Simulation summary

At the ωB97M-V/SMD//B3LYP-D4 with no outer waters level, aqueous [TaF(OH)4(H2O)] (octahedral, singlet) shows a Ta-F bond order (Wiberg) of 0.61, a minimum Ta–OH Wiberg bond order of 0.85, a largest Ta–hydroxide Wiberg bond order of 0.92 and a tantalum–water Wiberg bond order (WBO) of 0.29. According to ωB97M-V/SMD//B3LYP-D4 with no outer waters, the aqueous [TaF$_{6}$]⁻ ion (singlet state, octahedral geometry) has a Ta-F bond order (Wiberg) of 0.70. At the ωB97M-V/SMD//B3LYP-D4 with no outer waters level, aqueous [TaF(OH)5]⁻ (octahedral, singlet) shows a Ta-F bond order (Wiberg) of 0.60, a minimum Ta–OH Wiberg bond order of 0.70 and a largest Ta–hydroxide Wiberg bond order of 0.80.